| compound | space group | system | theory | remark | result |
|---|---|---|---|---|---|
| EI fragmentation OsBr + e⁻ → Br⁺ + Os + 2e⁻ in the gas phase | - | - | ωB97M-V//ωB97X-D3(BJ) | not checked against measurements; includes a large, rough spin-orbit shift | Eth (thermochemical, 0 K) 14.60 eV |
| a-Al2O3 with a surface OH coverage of 7.2 per nm² | - | reaction O-H* + InCp → O-In* + CpH (InCp = (cyclopentadienyl)indium), 1.11 nm² periodic slab model | r2SCAN+rVV10 | one patch of a glass that a learned potential made; the slab has a lower form | d_In-O (new bond, product state) 2.27 Å |
| cyclo[C(C)CCHCHCH] adsorbed on Ir(111) | - | - | RPBE//rev-vdW-DF2 | the same calculation in rev-vdW-DF2 missed its lab check | formation energy relative to CH4(g) and H2(g) 8.52 eV |
| polar o-phase (Pca21) HfO2 (010) film with 5 layers of metal ions and vacuum on both sides | - | bulk P ∥ c, clean slab | r2SCAN on r2SCAN+rVV10 geometries | not checked against measurements; it may have no barrier to the lower form; only metastable | surface energy σ (mean of both faces) 2.1 J/m2; relative energy ΔE referenced to monoclinic P21/c bulk 760.0 meV per cation; abs(E_vac(top face) − E_vac(bottom face)) 0.06 eV |
| dried amorphous SiO2 substrate with exposed, strained silicon sites and 1.4 × 10¹⁴ free OH groups per cm² | - | C atom (bonded to 3 H and C) of intact adsorbed SiMe3(OEt), adsorbed at an areal density of 0.69/nm² | HSE06 ΔSCF on r2SCAN+rVV10 geometries | its lab check passed, but had no case like this; one small patch, and a learned potential made the glass; the surface is metastable, as it has a lower form | carbon 1s ionisation energy referred to the adsorbate-free surface's vacuum level after calibration against a single measured line 291.07 eV |
| O-site N dopant in amorphous InGaZnO (In/Ga/Zn = 3/1/2) | - | site: O, original coordination: 2 Zn (1.93, 1.94 Å) + 1 In (2.05 Å), Fermi level: CBM, reference states: ½N2 and ½O2 | HSE06 (relaxed in HSE06) | a learned potential made the glass; not checked against measurements, and a related check on crystals missed; one site in one model | ΔEf (charge +1) 5.46 eV; ΔEf (charge 0) 4.60 eV; ΔEf (charge -1) 4.25 eV |
| low-density amorphous structure of InGaZnO4 at 4.75 grams per cubic centimetre | - | O atom (bonded to 3 In and 1 Zn; 2.61 Å from the defect) at an O vacancy holding one H (charge +1; as H on metal; the missing O was bonded to 1 In, 2 Ga and 1 Zn; nearest metals Ga at 1.9 Å, Ga at 2.2 Å, In at 2.3 Å, Zn at 2.5 Å and Ga at 3.0 Å) | r2SCAN meta-GGA | such values missed their lab check; a learned potential made the glass; the sign means little, as η is near 1 | ¹⁷O NMR quadrupolar coupling parameter C_Q -1.90 MHz; asymmetry ηQ of the quadrupole coupling tensor 0.96 |
| an O vacancy in amorphous In-Ga oxide (In:Ga = 3:1) | - | 180-atom sample no. 1, Fermi level at the conduction band minimum, against ½O2 | HSE06 hybrid DFT | a learned potential made the glass; not checked against measurements; corrected for the glass's own relaxation | E_f at the most stable site (q = 0) 2.24 eV |
| gallium-doped AlN, hexagonal BN-like polymorph with planarity enforced, 16.7% cation-site doping | - | cell and ions relaxed to zero stress, single Al40Ga8N48 SQS cell | DFT-LDA | - | lattice constant a 3.278 Å; cell length c 4.189 Å |
| MgO(111) (hydroxylated, initial bridging OH: 13.1 nm⁻², HF adsorbed: 1.1 nm⁻²) | - | in-plane supercell area: 0.92 nm2 | r2SCAN+rVV10 | a rebuilt layer, which a real surface needn't reach | mean Bader charge of added H bonded to 1 O 0.56 e; average H–O bond length of added H bonded to 1 O 0.959 Å |
| gas-phase dissociative electron attachment e⁻ + MoCp2F → MoCp2 + F⁻ | - | - | r2SCAN-D4//ωB97X-D3(BJ) | not checked against measurements | Eth (thermochemical, 0 K) 1.33 eV |
| cyclo[C(O)CH2CHCHCHCH2CH2CH]* + O* → cyclo[C(O)CH2CHCHCHCHCH2CH]* + OH* on Cu(111) | - | - | rev-vdW-DF2 | this method missed its lab check | activation energy relative to the separately adsorbed reactants 0.52 eV |
| amorphous In-Zn mixed oxide with a molar In-to-Zn ratio of 1:3 | - | O atom (bonded to 1 In and 3 Zn; 3.37 Å from the defect) at an O vacancy (charge +2; the missing O was bonded to 3 In and 1 Zn; nearest metals In at 2.0 Å, In at 2.2 Å, In at 2.6 Å, Zn at 2.8 Å and Zn at 2.9 Å) | r2SCAN meta-GGA | not checked against measurements; a learned potential made the glass; includes a lasting rearrangement of the glass; without the cell's charged background, about 0.2 eV higher per unit of positive charge; with the core hole its sign may differ | O 1s binding energy shift in the initial-state approximation, relative to the O mean in the pristine film -0.07 eV; initial-state ΔBE(O 1s) vs. the same atom without the defect -0.05 eV |
| H adatom on the Rh(111) surface with an initial B areal density of 23.5 nm⁻² | - | periodic surface cell of 1.57 square nanometres | rev-vdW-DF2 | this method missed its lab check on clean surfaces; the layer has a lower arrangement that the search missed; the search may have missed a lower arrangement of the layer | reaction energy of formation from gaseous H2 -0.67 eV |
| subsurface N_i in ZrSi2(021) (Si termination) | - | axes c < a < b, 1.6 N atoms/nm², most stable site 2.58 to 5.16 Å deep | RPBE on rescaled rev-vdW-DF2 geometries | the same calculation in rev-vdW-DF2 missed its lab check on pure metals | energy change on absorbing one nitrogen atom from NH3 gas, leaving 3/2 H2 in the gas phase (negative if energy is released) 2.37 eV; relative energy (on-surface nitrogen taken as zero) 2.20 eV |
| hydroxylated monoclinic ZrO2(-111), with 4.5 bridging OH per nm² | - | bis(ethylcyclopentadienyl)ruthenium adsorbed on a full inhibitor layer of aniline (bound by aniline + OH* → C6H6N* + H2O; 2.3 per nm²), 1.33 nm² cell, gas at 10 Pa | transition-state theory on HSE06-D3(BJ)//r2SCAN+rVV10 | not checked against measurements; with estimated vibrations | log10 of the fractional coverage of physisorbed or chemisorbed intact molecules in equilibrium with the gas at 250 °C, not counting reactions -4.4 |
| the third intermediate in the aqueous cleavage of the Si-N bond of Si(OH)3-NH2 (a cluster model of silicon nitride) by OH⁻ with N(CH3)4⁺ | - | 3 further explicit waters, etchant at 1 mol/L, its parts already together, associative path; at this point: adduct | B3LYP-D4/C-PCM | - | Si–N distance to the leaving group 2.070 Å |
| wurtzite AlN doped with O (6.25% of anion sites), charge-compensated by cation vacancies (2.08% of cation sites) | - | +1% biaxially strained (0001) film, modeled with a cell of Al47N45O3 | r2SCAN meta-GGA | the same calculation in r2SCAN+rVV10 missed its lab check | high-frequency relative permittivity ε∞ perpendicular to c 4.10; electronic dielectric constant along [0001] 4.25 |
| Er-substituted wurtzite AlN (4.17% cation-site substitution) | - | cell and ions relaxed to zero stress, one Al46Er2N48 SQS cell, single ferroelectric domain | HSE06 hybrid DFT | not checked against measurements | elastic stiffness C11 382 GPa; elastic stiffness C12 140 GPa; elastic stiffness C13 114 GPa; elastic stiffness C33 353 GPa; elastic stiffness C44 115 GPa |
| zinc-blende CdS | F-43m | interstitial H | HSE06 + a hydrogenic model with r2SCAN's band mass | - | (0/+1) charge transition level above the VBM 2.08 eV; (0/+1) charge transition level below the CBM 0.03 eV |
| otherwise clean Si(001)-2×1, calculated in a cell of four dimers | - | reaction H* + H* → H2(g) (recombinative desorption) at neighbouring atoms of two dimers in one row (Si-H and Si-H), 1.18 nm² simulation cell | r2SCAN+rVV10 | a bare dimer is flat rather than buckled in some state; a state with two lone dangling bonds may have a lower, spin-polarized form | ΔZPE of reaction (to separated products) -0.16 eV |
| Ni_Al in Al3Ta(110) (Al termination, depth 4.0 Å) | - | - | BEEF-vdW on rescaled rev-vdW-DF2 geometries | the same calculation in rev-vdW-DF2 missed its lab check on pure metals | formation energy of substitutional Ni with respect to elemental solid Al and ferromagnetic bulk Ni 0.60 eV |
| cubic V | Im-3m, no. 229 | O_i migration | PBEsol + harmonic transition-state theory on rescaled r2SCAN geometries and vibrations | the same calculation in r2SCAN missed its lab check on diffusivities; run without spin, though r2SCAN would give the crystal moments | log₁₀ D (D in m²/s) at 100 °C -24.2; log₁₀ D (D in m²/s) at 400 °C -16.4; log₁₀ D (D in m²/s) at 800 °C -12.8; diffusion Ea (local Arrhenius slope, 400 °C) 1.30 eV; log₁₀ of the diffusivity prefactor in m²/s at 400 °C -6.7 |
| reaction HMe-amd* → Me-amd* + H* on Si-terminated NiSi2(111) | - | HMe-amd: N,N'-dimethylacetamidine, Me-amd: N,N'-dimethylacetamidinate | RPBE//rev-vdW-DF2 | not checked against measurements | reaction energy E_rxn, non-interacting separate adsorbates -0.21 eV |
| Lu,Ta-codoped polar orthorhombic Hf0.5Zr0.5O2 (Pca2₁) with 12.5% Lu and 12.5% Ta on the cation sites | - | unstressed, one Hf12Zr12Lu4Ta4O64 SQS, uniform polarization inversion, SA-type oxygen displacement across the cation planes, Pbcm structure on the path | GGA-PBEsol | not checked against measurements | polarization switching barrier 145.6 meV per formula unit; energy of the switched state referenced to the as-built state, dopants staying on the same sites -0.3 meV per formula unit; spontaneous polarization Ps (half the switched charge along c) 66.9 μC cm⁻² |
| gas-phase ion-pair formation e⁻ + GeMe(vinyl) → Ge(vinyl)⁺ + CH3⁻ + e⁻ | - | - | CCSD(T)//ωB97X-D3(BJ) | not checked against measurements | Eth (thermochemical, 0 K) 9.59 eV |
| gas-phase reaction [Hf(vinyl)4]2 → 2 Hf(vinyl)4 | - | - | ωB97M-V//PBE0-D3(BJ) | not checked against measurements | ΔH_diss at 298 K 64.0 kJ/mol; ΔGr at 298 K and 1 bar -4 kJ/mol; ΔGr at 500 K and 1 bar -48 kJ/mol; ΔGr at 700 K and 1 bar -89 kJ/mol |
| isolated neutral Ne–K atom pair | - | lowest electronic state found, relative to the separated-atom limit | scalar-relativistic ωB97M-V | not checked against measurements | interaction energy at a separation of 2.6 Å 0.134 eV; interaction energy at a separation of 2.8 Å 0.085 eV; interaction energy at a separation of 3 Å 0.060 eV |
| aqueous cleavage of the Si-N bond of Si(NH2)3-NH2 (a cluster model of silicon nitride) by water (helped by NH4⁺) | - | 3 additional explicit H₂O, etchant at 1 mol L⁻¹, associative reaction path | r2SCAN-D4/SMD//B3LYP-D4 | this method missed its lab check | Gibbs free energy of association of the separated reactants into the reactant complex at 25 °C -2.4 kJ/mol; ΔG_TS1 referenced to the separate reactants (Si–O bond making and H transfer, T = 25 °C) 33.8 kJ/mol; free energy ΔG of the reaction intermediate referenced to infinitely separated reactants (adduct, 25 °C) -19.5 kJ/mol; Gibbs free energy change ΔG on going from the separated reactants to the second TS (Si–N scission) at 25 °C -11.2 kJ/mol; Gibbs free energy of the product complex relative to the separated reactants at 25 °C -106.2 kJ/mol |
| the first intermediate in the aqueous cleavage of the Ge-H bond of GeF3-H by HF | - | 3 further explicit waters, etchant at 1 mol/L, associative path; at this point: adduct | ωB97M-V/SMD//B3LYP-D4 | - | WBI of the Ge–H bond to the leaving group 0.87; IAO-derived charge of the germanium center 1.63 e; leaving-hydrogen IAO charge -0.09 e; Wiberg bond index (WBI) for the new Ge-O bond 0.38 |
| SnF4(001) | - | ligand transfer F* + BCl3 → Cl* + BFCl2, which hands Cl to a top Sn atom (originally bonded to 6 F), 1.65 nm² cell | r2SCAN+rVV10 | - | r(Cl–Sn) for the newly formed bond, product 2.27 Å |
| 3C-SiC (F-43m) containing 3.0×10²¹ cm⁻³ of substitutional B_C (6.25% of the C sublattice) | - | periodic charge-neutral doping, pristine r2SCAN lattice constants, SOC not included | LAK on r2SCAN geometries | not checked against measurements | EV(doped) − EV(undoped) with the host cores aligned 0.475 eV; Bloch spectral weight of the VB edge 74 %; B character of the VBM 17 %; ΔEC on doping (host-core aligned) 0.129 eV; spectral weight retained by the conduction band edge 99 %; B share of the CB edge 1.8 % |